First-principles data

Formula  Theory  Remark  Adsorption energy at the step foot, relative to the free atom (negative = bound) [eV]
a single In adatom at an A step (with a square microfacet) of Pd(111)  RPBE  the same calculation in r2SCAN+rVV10 missed its lab check on metal adatoms; the slab's magnetism may be an artefact  -3.693
Ti adatom at a close-packed Ir(100) step  RPBE  the same calculation in r2SCAN+rVV10 missed its lab check on metal adatoms  -7.214